Computed values

With r2SCAN, we obtain for grain boundary diffusion of Ta along the Σ5 (310)[001] symmetric tilt grain boundary in fcc Rh (remark: this method missed its lab check) an activation energy including any defect formation (along [001]) of 1.71 eV, an activation energy including any defect formation (along [1-30]) of 1.84 eV, an activation energy in the easiest direction minus the bulk's of -2.00 eV and an activation energy in the easiest direction minus the bulk's, plus the segregation energy of -2.23 eV.
With LAK on r2SCAN geometries, we obtain for a Zn atom (bonded to 4 O; 3.81 Å from the defect) at an O vacancy (charge 0; the missing O was bonded to 1 In and 2 Ga; nearest metals Ga at 1.5 Å, Ga at 1.8 Å, In at 2.9 Å, In at 2.9 Å and Zn at 3.2 Å) in amorphous In-Ga-Zn oxide (In:Ga:Zn = 1:2:1) (remark: such values missed their lab check; a learned potential made the glass) a quadrupole coupling C_Q of ⁶⁷Zn of -15.8 MHz.